Computed values

crystal, symmetry, method, result
Nb6K3O16, No. 12, DFT-r2SCAN, crystal density 4.13 g/cc; energy above the convex hull of competing phases 22 meV/atom; energy of cohesion 6.26 eV/atom; density of states at the Fermi energy 0.11 per eV per atom
BaNaTeF, No. 129, DFT-r2SCAN, bulk modulus B0 35 GPa